DFT results

We ran r2SCAN+rVV10 on orthorhombic antipolar Hf0.5Zr0.5O2 (space group No. 61, Pbca) containing scandium on 12.5% and molybdenum on 6.25% of its cation sites (stress-free, one quasi-random Hf13Zr13Sc4Mo2O64 cell) and found that its ECN of Sc is 6.7, its mean bond distance of Sc to its bonded neighbours is 2.161 angstrom, its ECN of Hf is 6.8, its mean bond distance of Hf to its bonded neighbours is 2.131 angstrom, its ECN of Zr is 6.7 and its mean bond distance of Zr to its bonded neighbours is 2.140 angstrom.